First-principles data

compound  case  functional  remark  mean length of the bonds involved in the stretch [Å]
amorphous SiO2 with 4.1 OH per nm²  band of the Si-O stretch of O bonded to Hf and Si (mixed with the antisymmetric Hf-O stretch of O bonded to Hf and Si; the 2nd highest in wavenumber of 3 such; one mode per cell) at the reacting site after the step O-H* + (O)2HfCl2* → (O)3HfCl* + HCl (earlier: HfCl4 binds at O-H and loses Cl as HCl, then the grafted group loses Cl as HCl to another O-H), 1.5 nm² cell  GGA-PBEsol  one small patch, and a learned potential made the glass; the product may have lower forms  1.622
adsorbate-free Si(001)-(2x1)  band of the antisymmetric Si-C stretch of C bonded to four Si (mixed with the motion of the slab's own bonds; twist of SiH2 bonded to C and Si; one mode per cell) at the reacting site after the step Si2H6(g) → Si2H5* + H* (at the two atoms of one dimer (bare Si and bare C)), 2.4 nm² surface cell  GGA-PBEsol  the product may have lower forms  1.944